Computed values

Calculations on CsRbGeBr3Cl (I4mm) with HISS (remark: doubtful: the cell and its end members may not have kept one structure) yield an energy of mixing ΔE$_{mix}$ (reference states: CsRbGeBr$_{4}$ and CsRbGeCl$_{4}$, both in space group I4mm) of 13.65 meV atom⁻¹.
Calculations on orthorhombic CsRbGeBrCl$_{3}$ (No. 44) with GGA-PBEsol (remark: doubtful: the cell and its end members may not have kept one structure) yield an energy of mixing ΔE$_{mix}$ (reference states: CsRbGeBr$_{4}$ and CsRbGeCl$_{4}$, both in space group I4mm) of 12.29 meV atom⁻¹.